According to r2SCAN on HSE06 geometries, the titanium–calcium complex (TiZr–CaZr) in m-zirconia (charge -1, spin 1/2, about C1 symmetry, nucleus: Zr with 7 O at 2.05 to 2.22 Å, 2.2 Å from the atom with the most spin) (remark: this charge is never the stable one) has a quadrupole coupling eQVzz/h of ⁹¹Zr of -22.9 MHz and a net spin on the atom (in its Voronoi cell) of -0.006 electrons. At the PBEsol on HSE06 geometries level, the oxygen–zirconium complex (Oᵢ–Zr(Hf)) in hafnium oxide (Pca2₁) (charge -1, spin 1/2, about C1 symmetry, nucleus: Zr with 8 O at 2.05 to 2.32 Å, part of the defect, 4.3 Å from the atom with the most spin) (remark: this charge is never the stable one; the electron may be partly the host's own) shows a quadrupole coupling eQVzz/h of ⁹¹Zr of -19.9 MHz and a net spin on the atom (in its Voronoi cell) of 0.026 electrons.